* lanthanum tin oxide La2SnO5 (Pccn): r2SCAN+rVV10 calculated smallest direct band-gap energy Eg,dir 2.82 eV
* GeNbO4 (P1), no spin: DFT-r2SCAN calculated smallest direct band-gap energy Eg,dir 2.07 eV
* ordered Sc1.5In1.5NOF10 (P-1): DFT-HSE06 calculated smallest direct band-gap energy Eg,dir 4.65 eV
* ScAlCO (P63mc): DFT-HSE06 calculated smallest direct band-gap energy Eg,dir 3.45 eV